DFT results

Task: estimate the RPBE on r2SCAN geometries result for the recoil ejection of Cl from the surface of slab of Si(100)-(2×1) with each dimer atom capped by one H and 0.8 caps per nm² subsequently exchanged for Cl (PKA: outermost Cl with 1 Cl–Si bond to the surface, direction: outward normal, cell: 1.18 nm², temperature: 0 K) (remark: the same calculation in r2SCAN missed its lab check on differences between elements' cohesive energies).
Answer: rigid dissociation energy for loss of neutral Cl (no atoms relaxed) 3.92 eV

Q: What does HSE06 on r2SCAN geometries give for a Ga atom (bonded to 5 O; 3.99 Å from the defect) at an O vacancy holding one H (charge +1; as H on metal; the missing O was bonded to 2 Ga and 1 Zn; nearest metals Ga at 1.8 Å, Zn at 1.9 Å, Zn at 2.5 Å, Ga at 3.2 Å and Zn at 3.6 Å) in amorphous Ga-Zn-O with Ga:Zn = 1:2 (remark: such values missed their lab check; a learned potential made the glass; includes a lasting rearrangement of the glass; the sign means little, as η is near 1)?
A: The C_Q(⁷¹Ga) is -32.2 MHz.

Task: estimate the r2SCAN+rVV10 result for the 180° domain wall on (010) in polar orthorhombic (Pca21) Hf0.5Zr0.5O2 (with the tetragonal pattern reversed and the polar layers in register, which is locally Pbca, cations ordered in planes that alternate along c).
Answer: Hf mean bond length (domain interior) 2.144 Å, Zr mean bond length (domain interior) 2.159 Å, l_av(Hf), domain wall 2.142 Å, l_av(Zr), domain wall 2.158 Å, d_mean(Hf) at the domain-wall-motion transition state 2.173 Å and d_mean(Zr) at the domain-wall-motion transition state 2.185 Å

Task: estimate the r2SCAN ΔSCF on r2SCAN+rVV10 geometries result for a C atom (in a molecule with no bond to the surface; bonded to 2 H, C and P) of intact adsorbed BuPO3H2 on silanol-terminated SiO2 (α-cristobalite, (101) face) with 4.9 single ≡Si–OH sites per nm² (surface coverage 0.61 nm⁻²) (remark: not checked against measurements).
Answer: core-level C 1s binding-energy shift (relative to C bonded to 2 H, C and P in gaseous BuPO3H2) -0.10 eV, initial-state part of the C 1s shift (relative to C bonded to 2 H, C and P in gaseous BuPO3H2) 0.44 eV and final-state (screening) part of the C 1s shift (relative to C bonded to 2 H, C and P in gaseous BuPO3H2) -0.54 eV

Q: What does harmonic transition-state theory on rev-vdW-DF2 give for CH3NH2* → CH3NH* + H* on the Al-terminated Al3Ti(110) surface (remark: this method missed its lab check on barriers)?
A: The log10 of the forward rate coefficient in s⁻¹ at 200 °C is 3.2, the log10 of the forward rate coefficient in s⁻¹ at 300 °C is 5.0, the log10 of the forward rate coefficient in s⁻¹ at 400 °C is 6.2, the log10 of the reverse reaction rate per site in s⁻¹ at unit coverages and 300 °C is 1.8 and the log10 of the reactive sticking probability at 300 °C is -3.0.

Q: What does r2SCAN-D4//ωB97X-D3(BJ) give for the gas-phase dissociation Ti(OH) → Ti + OH (remark: not checked against measurements; a ground state's spin is unsure)?
A: The BDE at 0 K is 5.14 eV.

Task: estimate the HSE06 hybrid DFT result for the carbon–boron complex (C_i–B_Si) in 4H-silicon carbide (P6_3mc) (4H polytype, charge 0, spin 1/2, on the hexagonal site of Si, about Cs symmetry, nucleus: Si with 4 C at 1.86 to 1.89 Å, 2.65 Å from the atom with the most spin, mean of 2 alike) (remark: the isotropic part lacks core polarization).
Answer: isotropic hyperfine interaction with the ²⁹Si nucleus -72.5 MHz and anisotropic HF interaction constant b for ²⁹Si (defined by A∥ = a + 2b) -3.44 MHz

Task: estimate the HSE06 on r2SCAN geometries result for an O atom (bonded to 2 Ga and 1 Zn; 2.99 Å from the defect) at an O vacancy holding two H (charge 0; as two H on metals; the missing O was bonded to 1 In, 1 Ga and 1 Zn; nearest metals Zn at 2.1 Å, In at 2.1 Å, Zn at 2.7 Å, Ga at 3.0 Å and Ga at 3.1 Å) in amorphous InGaZnO4 quenched at 3 K/ps (remark: such values missed their lab check; a learned potential made the glass).
Answer: ¹⁷O quadrupole coupling C_Q (eQV_zz/h) -5.18 MHz

Q: What does transition-state theory on rev-vdW-DF2//r2SCAN+rVV10 give for MoF6 adsorbed on a full inhibitor layer of bis(dimethylamino)dimethylsilane (bound by SiMe2(NMe2)2 → SiC4H12N* + C2H6N*; 1.3 per nm²), less one molecule per cell, on bare W(110) (1.48 nm² cell, gas at 10 Pa) (remark: not checked against measurements; with estimated vibrations)?
A: The log10 of the equilibrium site occupancy (fraction of sites) by the intact molecule at 400 °C, neglecting reactions is 0.0.

Task: estimate the r2SCAN on r2SCAN+rVV10 geometries result for one Ne atom in amorphous BN with sp² bonding (at one cell's limiting aperture, a ring window of 9 B and 9 N atoms, centered 2.17 Å from the closest atom of the undeformed glass, nearest contact Ne–N 2.36 Å) (remark: not checked against measurements; the glass is a bond-switching model).
Answer: permeation barrier (highest point on the lowest-barrier path through the glass, relative to the free gas) 0.60 eV

Task: estimate the r2SCAN meta-GGA result for fluorine interstitial migration in hexagonal tantalum nitride (P-6m2) (highest-lying saddle-point configuration for fluorine migration in the [001] direction, with 3 N and 6 Ta beside the migrating atom).
Answer: lower local-mode energy ħω_⊥ of fluorine transverse to the path (frozen host) 79 meV and ħω of F (stiffer of two modes perpendicular to the path, fixed host) 79 meV

Task: estimate the rev-vdW-DF2 result for an ordered monolayer of the alcohol C12H26O (R-OH → RO* + ½ H2, R = dodecyl) on clean Mo(110) (molecular coverage 4.77 nm⁻², 1 per periodic cell).
Answer: number of gauche defects in the tails 0 per cell, average number of bonds formed with the substrate 3 per molecule and bond length ⟨r(O_mol–Mo_surf)⟩ 2.21 Å